First-principles data

Calculations on CoFe2B2 (space group P4/mbm) with GGA-PBEsol (remark: doubtful) yield a MAE per unit volume (positive for easy-axis anisotropy) of -0.085 MJ/m³.